First-principles data

orthorhombic Al2Pt2CoCrTi2 (space group Pmmm, orthorhombic) / PBEsol / average volume per atom: 13.6 Å^3/atom
TaNbWMo (space group P4/nmm) / PET-MAD-S 1.6 (machine-learned potential) / average volume per atom: 16.9 Å^3/atom
Li2HgSiSe4 (space group I-42m) / WC (remark: without LO-TO splitting) / top zone-centre optical mode: 445 cm^-1
tetragonal Al2InZr (space group P4/mmm, tetragonal) / LDA (remark: doubtful) / mean magnitude of the group velocity on the Fermi surface: 6.252 10⁵ m/s
orthorhombic CrBa3N3 (space group Cmcm, orthorhombic) / HSE06 / mean density of states in a window of roughly ±0.4 eV centred on EF: 0.315 states/eV per atom
orthorhombic PbInI3 (space group Cmcm, orthorhombic) / PBEsol (remark: without LO-TO splitting) / top zone-centre optical mode: 106 cm^-1
tetragonal Na3CsS2 (space group P-4m2, tetragonal) / optB88-vdW / conduction-band effective mass: 0.31 mₑ
rhombohedral Pt3O8 (space group R-3, rhombohedral), under biaxial strain of +1% in the (0001) plane / PBEsol / average volume per atom: 10.7 Å^3/atom
rhombohedral AlIn3Sb4 (space group R-3m, rhombohedral) / r2SCAN / E_f: -0.02 eV atom⁻¹
monoclinic Zn2HgMgTeSe3 (space group Cm, monoclinic) / HSE06 / lattice parameter a: 8.397 Å / cell parameter along the b axis: 8.453 Å / unit-cell edge length c: 7.360 Å / mass density: 5.571 g/cm3 / average nearest-neighbour interatomic distance: 2.541 Å / interaxial angle β in the conventional cell: 124.7 deg
rhombohedral AlGaIn2P4 (space group R3m, rhombohedral), under biaxial strain of -0.8% in the (0001) plane / LDA / computed Eg: 0.84 eV; vs experimental value: unstrained Al0.25Ga0.25In0.5P (alloy, F-43m): band gap 2.25 eV (disordered alloy, at direct-indirect crossover composition)
monoclinic VNiO4 (space group P2/c, monoclinic), -0.75% uniaxial strain parallel to [010] / r2SCAN / computed Eg: 0.00 eV
trigonal zinc(II) oxide (space group P3m1, trigonal), +2.4% uniaxial strain parallel to [11-20] / PET-MAD-S 1.6 (machine-learned potential) / energy relative to the unstrained structure: 2.406 meV/atom / uniaxial stress (+ tensile, − compressive): 2.646 GPa
WRu3IrSi5 (space group P4mm) / MACE-MPA-0 (machine-learned potential) / E_f: -0.43 eV atom⁻¹
tetragonal Nb2CuSb3 (space group P-4m2, tetragonal) / PBEsol / bulk elastic modulus: 135 GPa
orthorhombic thallium(III) oxychloride (space group Pmmn, orthorhombic) / LDA / computed Eg: 0.63 eV